Calculated properties

[HSE06 hybrid DFT] N on O's site near the interface of amorphous SiO2 on amorphous InGaZnO4, 6.5 Å into the amorphous InGaZnO4 from interface 1, at a site bonded to 1 Ga + 1 In + 1 Zn, Fermi level at the VBM of amorphous InGaZnO4, against N2 molecules and O2 molecules (remark: one site in one model; includes a wider rearrangement of the stack; its depth differs with its charge; not checked against measurements): formation energy (charge +1) = 2.60 eV
[HSE06 hybrid DFT] interstitial oxygen close to the interface of SiO2 with the (11-20) face of 4H-SiC, located 0.6 Å inside the amorphous SiO2 layer from interface 1, coordinated by 2 Si at charge +2 and by 2 Si at charge -2, Fermi level set to the 4H-SiC VBM, chemical potential from the O2 molecule (remark: one site in one model; its rebonding leaves an atom further out short of a bond; its depth differs with its charge; not checked against measurements): formation energy (charge -1) = 1.36 eV
[r2SCAN+rVV10//rev-vdW-DF2] CH2C(O)CHC(CH)O adsorbed on Ir(100) (remark: the same calculation in rev-vdW-DF2 missed its lab check): formation energy (against CH4(g), H2O(g) and H2(g)) = 4.73 eV
[optB88-vdW//rev-vdW-DF2] Cu(cyclo[CCHCHCHCH]) adsorbed on Al/Cu-terminated θ-CuAl2(101) (remark: the same calculation in rev-vdW-DF2 missed its lab check): formation energy (against Cu(s), CH4(g) and H2(g)) = 5.85 eV
[RPBE//rev-vdW-DF2] SiH2CH3 adsorbate on CoSi2(111) (Si termination) precovered with diisopropyl-diazabutadiene at 0.7 nm⁻², 1.49 nm² cell, iPr-dad: 1,4-diisopropyl-1,4-diazabutadiene (remark: the same calculation in rev-vdW-DF2 missed its lab check on clean surfaces): formation energy (against CH4(g), SiH4(g) and H2(g)) = 0.06 eV
[RPBE//rev-vdW-DF2] atomic Ru adsorbed on Ru/Si-terminated CsCl-type RuSi(110) precovered with 4.1 F per nm², 0.97 nm² surface supercell (remark: the same calculation in rev-vdW-DF2 missed its lab check on clean surfaces; the surface itself rearranges): formation energy (against Ru(s)) = 1.52 eV, change in adsorption energy from the clean surface (positive if weaker) = -0.11 eV
[HSE06 hybrid DFT] interstitial O atom near the interface of a SiO2 layer on Si(001), 0.4 Å inside the Si at interface 1, bonds to 2 Si in the +2 charge state and to 2 Si in the -2 charge state, Fermi level at Si VBM, against molecular O2 (remark: one site in one model; includes a wider rearrangement of the stack; the defect moves or rebonds away from this site; its depth differs with its charge; not checked against measurements): formation energy (charge +2) = -1.03 eV, formation energy (charge +1) = -1.13 eV
[r2SCAN+rVV10//rev-vdW-DF2] NH2NH on F-precovered Ru(0001) (11.8 F/nm²), 1.02 nm² surface supercell (remark: the same calculation in rev-vdW-DF2 missed its lab check on clean surfaces): formation energy (against NH3(g) and H2(g)) = -0.17 eV, change in adsorption energy from the clean surface (positive if weaker) = -0.22 eV
[rev-vdW-DF2] CH3C(CH)O adsorbed on the Al/Cu-terminated (001) surface of η2-CuAl, indexed with b < c < a (remark: this method missed its lab check): formation energy (against CH4(g), H2O(g) and H2(g)) = 1.65 eV
[r2SCAN meta-GGA] interstitial H near the interface of SiO2 on Si0.5Ge0.5(001) strained to Si, 0.4 Å into the amorphous SiO2 from interface 2, bonded to 1 Si at charge +1, bonded to 1 Si at charge -1, Fermi level at the VBM of Si0.5Ge0.5, against H2 molecules (remark: one site in one model; its rebonding leaves an atom further out short of a bond; not checked against measurements): formation energy (charge 0) = 1.19 eV
[optB88-vdW//rev-vdW-DF2] Al(N(CH3)2)(EtCp) adsorbed on Al-terminated NiAl(100) (remark: the same calculation in rev-vdW-DF2 missed its lab check; an adsorbate's ring lies on the surface, and has nearly left its metal): formation energy (against Al(s), CH4(g), NH3(g) and H2(g)) = 5.17 eV
[HSE06 (relaxed in HSE06)] interstitial O in amorphous In-Ga-Zn oxide (In:Ga:Zn = 4:1:1), at a site where it rests at charge 0 as a peroxide ion, with O bonded to Zn at 2.08 Å, In at 2.16 Å, and O bonded to In at 2.18 Å, In at 2.31 Å, Zn at 2.36 Å, Fermi level at the conduction band minimum, against ½O2 (remark: a learned potential made the glass; not checked against measurements, and a related check on crystals missed; one site in one model): formation energy (charge -2) = -0.55 eV
[rev-vdW-DF2] SiH3SiH2SiH2 on Si-terminated MnP-type RhSi(011) (cell axes b < a < c) pre-covered with 12.6 Si/nm², 1.58 nm² surface supercell (remark: this method missed its lab check on clean surfaces; the search may have missed a lower arrangement of the layer): formation energy (against SiH4(g) and H2(g)) = -0.83 eV, change in adsorption energy from the clean surface (positive if weaker) = 1.02 eV
[r2SCAN meta-GGA] W_Ga near the a-HfO2/a-InGa3Zn2O8 interface, 0.9 Å into the amorphous InGa3Zn2O8 from interface 2, at a site bonded to 4 O, Fermi level at the VBM of amorphous InGa3Zn2O8, against bcc W and α-Ga (remark: one site in one model; includes a wider rearrangement of the stack; not converged with the cell's size; not checked against measurements): formation energy (charge +3) = -4.56 eV
[r2SCAN meta-GGA] hydrogen interstitial close to the amorphous Y2O3/amorphous SiO2 interface, on the a-Y2O3 side, 3.7 Å from interface 1, bonds: 1 O at charge +1, 3 Y at charge -1, Fermi level at the valence band maximum of a-Y2O3, chemical potential from H2 molecules (remark: one site in one model; its depth differs with its charge; not checked against measurements): formation energy (charge +1) = -1.88 eV
[rev-vdW-DF2] Ni(cyclo[C(CHCH3)CHCHCHCH]) adsorbed on Al-terminated Ni2Al3(10-11) (remark: this method missed its lab check): formation energy (against Ni(s), CH4(g) and H2(g)) = 4.77 eV